Formula, Symmetry, Method, Result
manganese(II) phosphate fluoride (Mn2(PO4)F), C2/c, r2SCAN+rVV10, density 3.95 g/cm³; energy above competing phases -41 meV/atom; cohesive energy 5.34 eV/atom
SrMnTc2O6, Pc, r2SCAN+U, largest atomic moment 4.22 μB; magnetisation 0.00 T; lead of parallel spins over the best other order -197.4 meV per magnetic atom
TlAgCdSe2, P2_1/m, HSE06, theoretical band gap 1.07 eV
LiAl2B6, P6/mmm, PBE, volume 8.7 Å³ per atom